Compound; Space group; System; Method; Remark; Defect formation energy [eV]
Rb2CdCl4; I4/mmm; neutral Cd interstitial, 35-atom cell, from the pure elements; DFT (LDA); doubtful: it includes the strain energy of another functional's geometry; 1.05
Ge3Si5; R3m; neutral Ge vacancy (site 3 of 3), 32-atom cell, Ge-rich; DFT-PBE; doubtful: it includes the strain energy of another functional's geometry; 3.03
wurtzite aluminum phosphide; -; neutral H interstitial (H_i), phosphorus-rich, 36 atoms/cell; PET-OMat-S (machine-learned potential); -; 1.38
TiSiC2; R3m; neutral C antisite on the Ti site (CTi), 64-atom supercell, referenced to the pure elements; DFT-r2SCAN; doubtful: it includes the strain energy of another functional's geometry; 4.28
ordered Zr0.25Ti0.75Si2; C222; neutral Si antisite on the Ti site (SiTi) (site 1 of 2), 24-atom supercell, referenced to the pure elements; SevenNet-l3i5 (machine-learned potential); -; 3.17
ordered InP0.5As0.25Sb0.25; R3m; neutral P monovacancy (VP) (site 2 of 2), 32-atom supercell, referenced to the pure elements; DFT-r2SCAN; doubtful: it includes the strain energy of another functional's geometry; 2.67
ordered Ge0.5Si2.5N4; Pm; neutral Ar interstitial (Ar_i), 28-atom supercell, referenced to the pure elements; LAK; doubtful: it includes the strain energy of another functional's geometry; 3.57
TiNiSi2; P4/mmm; neutral Ti vacancy, 32-atom cell, from the pure elements; PET-OMat-S (machine-learned potential); -; 1.46
MoAl5; P-1; neutral Al monovacancy (VAl) (next to 10 Al and 2 Mo), molybdenum-rich, 36 atoms/cell; DFT-PBEsol; doubtful: it includes the strain energy of another functional's geometry; 0.97
SrAuSi3; I4mm; neutral Si antisite on the Au site (SiAu), 25-atom supercell, referenced to the pure elements; MACE-MPA-0 (machine-learned potential); -; 1.40
aluminum oxide; R3m; neutral O monovacancy (VO) (site 2 of 3), aluminum-rich, 35 atoms/cell; PET-OMat-S+D3(BJ) (machine-learned potential); -; 1.61
Hf3Ge2; P4/mbm; neutral Hf monovacancy (VHf) (6-fold site), germanium-rich, 30 atoms/cell; MACE-MPA-0 (machine-learned potential); -; 1.86
ordered Na0.5Li0.5Ta0.5Nb0.5O3; C2; neutral O monovacancy (VO) (site 3 of 3), 30-atom supercell, referenced to the pure elements; DFT-PBE; -; 5.48
ordered In0.75Ga0.25P; P3m1; neutral P monovacancy (VP) (site 3 of 8), 48-atom supercell, referenced to the pure elements; DFT (LDA); doubtful: it includes the strain energy of another functional's geometry; 3.26
beta′-ZnAg; -; neutral Ag monovacancy (VAg), silver-rich, 32 atoms/cell; DFT-PBE; -; 0.55
sinoite (disilicon dinitride oxide); -; neutral Li interstitial (Li_i), 30-atom supercell, referenced to the pure elements; DFT-PBEsol; -; 1.92
TiNi2Al; Fm-3m; neutral Al antisite on the Ni site (AlNi), 32-atom supercell, referenced to the pure elements; WC; doubtful: it includes the strain energy of another functional's geometry; 0.95
LaBiI6; -; neutral La-on-Bi antisite in a sheet, 32-atom cell, from the pure elements; MACE-MPA-0+D3(BJ) (machine-learned potential); -; -4.10
dhcp aluminum; P63/mmc; neutral Al self-interstitial (Al_i), 48-atom supercell, referenced to the pure elements; AM05; -; 3.37
CoNiSi4; R-3m; neutral Si monovacancy (VSi) (10-fold site), 24-atom supercell, referenced to the pure elements; DFT-PBEsol; -; 2.48
ordered Si0.5Ge0.5; Cm; neutral Si antisite on the Ge site (SiGe) (site 1 of 6), silicon-rich, 36 atoms/cell; DFT-r2SCAN; doubtful: it includes the strain energy of another functional's geometry; 0.27
Ti4CN3; Cmmm; neutral C antisite on the N site (CN) (site 1 of 2), 32-atom supercell, referenced to the pure elements; SevenNet-l3i5 (machine-learned potential); -; 1.69
ordered TiSnS3.5Se0.5; P3m1; neutral Ti monovacancy (VTi) (next to 6 S), 36-atom supercell, referenced to the pure elements; DFT (LDA); doubtful: it includes the strain energy of another functional's geometry; 5.51
GeSb2Se2Te2; R3m; neutral Li interstitial, 28-atom cell, from the pure elements; DFT (LDA); doubtful: it includes the strain energy of another functional's geometry; -1.32
monoclinic yttria; -; neutral O monovacancy (VO) (site 3 of 5), oxygen-rich, 30 atoms/cell; DFT-PBE; -; 6.33
rock-salt gallium telluride; Fm-3m; neutral Te antisite on the Ga site (TeGa), gallium-rich, 32 atoms/cell; DFT-PBEsol; doubtful; 1.22
Ti6CN5; P2/m; neutral Ti monovacancy (VTi) (site 3 of 4), 24-atom supercell, referenced to the pure elements; DFT-PBEsol; -; 5.12
ordered Ge0.5Si0.5O2; Cmmm; neutral O monovacancy (VO) (next to 1 Ge and 2 Si), 24-atom supercell at -1.5% (001) epitaxial strain ({001} in tetragonal indexing), pure-element chemical potentials; PBEsol+D3(BJ); doubtful: it includes the strain energy of another functional's geometry; 4.67
CeMn2Ge2; I4/mmm; neutral Ce-on-Mn antisite, 25-atom cell, from the pure elements; DFT-PBEsol; -; 2.13
Ti2NbMoN4; P3m1; neutral N vacancy (next to 3 Nb and 3 Ti), 32-atom cell, from the pure elements; PET-OMat-S (machine-learned potential); -; 3.20
B32 LiGa; -; neutral Li monovacancy (VLi), lithium-rich, 32 atoms/cell; DFT (LDA); doubtful: it includes the strain energy of another functional's geometry; 0.03
stumpflite (PtSb); -; neutral Sb monovacancy (VSb), antimony-rich, 32 atoms/cell; DFT-PBE; -; 1.56